{"formula": "OH-terminated amorphous SiO2 (4.1 OH nm⁻²)", "case": "HfCl4 adsorbed on a full inhibitor layer of 1,2,4-triazole (bound by triazole + OH* → C2H2N3* + H2O; 3.4 per nm²), less one molecule per cell,, 1.45 nm² surface unit cell, gas-phase pressure of 10 Pa", "xc": "transition-state theory on rev-vdW-DF2//r2SCAN+rVV10", "remark": "not checked against measurements; one patch of a glass that a learned potential made; the slab has a lower form; with estimated vibrations", "log10 of the equilibrium fractional coverage by the intact molecule at 250 °C, ignoring reactions": -0.7}